## bare C54-phase TiSi2(001), reaction MoO2Cl2 → MoO2Cl* + Cl* at a full inhibitor layer of aniline (bound by aniline → C6H6N* + H*; 4.5 per nm²), 1.57 nm² cell, gas at 10 Pa
transition-state theory on rev-vdW-DF2//r²SCAN+rVV10 results
remark: not checked against measurements; from a constrained structure, not a true saddle; other bonds change too; the product can fall back, so it assumes a further step that takes 1 s; the slab has a lower form; the top may be a constrained point on the way into the layer; with estimated vibrations
log10 of the net turnover frequency in s⁻¹ at 250 °C, neglecting competing reactions: -8.1
log10 of the net turnover frequency in s⁻¹ at 400 °C, neglecting competing reactions: -9.3
log10 of the net turnover frequency in s⁻¹ at 550 °C, neglecting competing reactions: -10.1

## polar orthorhombic (Pca21) ZrO2 with Al on 6.25% of the cation sites and Ta on 6.25% of the cation sites, (001) film at 0% biaxial strain, one quasi-random Zr28Al2Ta2O64 cell
r2SCAN results
remark: not checked against measurements
mean static dielectric constant at fixed strain: 27.3
out-of-plane static dielectric constant at fixed strain: 31.2
mean optical dielectric constant: 4.97
κ along the long axis a (static, fixed strain): 21.0
clamped static relative permittivity along b: 29.6
static dielectric constant parallel to the polarization axis c at constant strain: 31.2

## diamond cubic Si (Fd-3m, #227), interstitial Nb (Nb_i), charge +1, spin 1, about C3v symmetry, nucleus: Si with 4 Si at 2.33 to 2.44 Å and 1 Nb at 2.49 Å, 2.49 Å from the atom with the most spin, mean of 3 alike
PBEsol on HSE06 geometries results
remark: sensitive to the k-mesh; the isotropic part lacks core polarization
²⁹Si isotropic hyperfine coupling constant: -2.99 MHz
anisotropic HF interaction constant b for ²⁹Si (defined by A∥ = a + 2b): 0.74 MHz

## beta-Si3N4 (P63/m), interstitial Si, net spin 1 μB at charge -1 and 0 μB at charge -2
r2SCAN results
remark: this method missed its lab check
trap level Et − Ev (-1/-2): 3.93 eV
trap depth Ec − Et (-1/-2): 1.06 eV